First-principles data

crystal & case & functional & remark & result \\
\hline
Hf0.5Zr0.5O2 in the tetragonal P42/nmc phase with 3.12% anion-site C substitution and compensating vacancies on 3.12% of the O sites & stress-free, one quasi-random Hf16Zr16C2O60 cell & r²SCAN+rVV10 & - & mean qB(Hf) 2.71 e; mean qB(Zr) 2.65 e; mean qB(O) -1.36 e; mean qB(C) -1.98 e \\
non-crystalline In-Zn oxide of metal composition In:Zn = 2:1 & Zn atom (bonded to 3 O; to 4 O without the defect; 2.39 Å from the defect) at an O vacancy with one H 3.1 Å away (charge -1; as H on metal; the missing O was bonded to 3 In; the metals nearest to the vacant site are In at 1.5 Å, In at 2.1 Å, In at 2.4 Å, Zn at 2.4 Å and In at 3.6 Å) & LAK on r²SCAN geometries & such values missed their lab check; a learned potential made the glass; it may ionize in a larger cell; metals trap two of the electrons, and in HSE06 such forms are almost never as stable as charge +1; includes a lasting rearrangement of the glass & zinc-67 quadrupolar coupling C_Q 46.5 MHz \\
Al,P-codoped polar orthorhombic Hf0.5Zr0.5O2 (Pca2₁) with 3.12% Al and 3.12% P on the cation sites & stress-free, one quasi-random Hf15Zr15AlPO64 cell, single domain, axis 1 the long one and 3 along the polarization as counted from fluorite & DFT (LDA) & not checked against measurements; uncertain, as one strain is very soft & d33 -2.4 pm/V; d31 -1.5 pm/V; d32 -2.1 pm/V; d15 -2.2 pm/V; d24 9.3 pm/V \\
β-Si3N4(0001) with 6.0 NH2/nm² and 6.0 NH/nm² & band of the N-H stretch of weakly hydrogen-bonded NH2 bonded to Hf and Si (mixed with the antisymmetric N-H stretch of hydrogen-bonded NH2 bonded to Hf and Si; the higher in wavenumber of 2 such; one mode per cell) at the reacting site after the step N-H* + HfI4 → N-HfI3* + HI, 1.5 nm² cell & DFT-PBEsol & such values missed their lab check in r2SCAN+rVV10; the product may have lower forms & harmonic vibrational frequency 3377 cm-1 \\